Computed values

We ran GGA-PBEsol on the (110) facet of WSnS₃Se in Imm2, #44 (15.3 Å thin film) and found that its density of states within about 0.2 eV of the Fermi energy is 0.394 states/eV per atom.
When the (100) facet of NiAs-type IrSn (10.0 Å thin film) is calculated with SOGGA, the density of states within about 0.2 eV of the Fermi energy is 0.643 states/eV per atom.